DFT-PBEsol predicts that Si lattice sites left vacant at random in tungsten silicide [I4/mmm, #139] (3.2 per 100 lattice sites, or 5% of the Si sites) has a shortest distance from W to the nearest W of 3.10 Å, a shortest distance from W to the nearest Si of 2.51 Å and a shortest distance from Si to the nearest Si of 2.52 Å.